Calculated properties

Task: estimate the r²SCAN0 result for SrHfTeO6 in P312 (on the lattice of SrPtTeO6).
Answer: theoretical band gap 6.5 eV

Q: What does r²SCAN give for Ag3CuRu2 in Amm2, #38 (ε_biax = +1.5% in the (001) plane)?
A: The theoretical band gap is 0.0 eV.

Task: estimate the MVS result for NiAs-type NbS in P63/mmc (at 5 GPa).
Answer: theoretical band gap 0.0 eV

Task: estimate the BLYP result for La5Y3Sb8 in R-3m, #166.
Answer: theoretical band gap 0.0 eV